Simulation summary

Compound; Symmetry; Case; Method; Result
ZrHf3O8; No. 21; -; MACE-MPA-0 (machine-learned potential); average volume per atom 14 Å³ per atom
TaW3S4Se4; P3m1; -1.5% uniaxial strain along [1-100]; LDA; mean density of states in a window of roughly ±0.4 eV centred on EF 0.199 states/eV per atom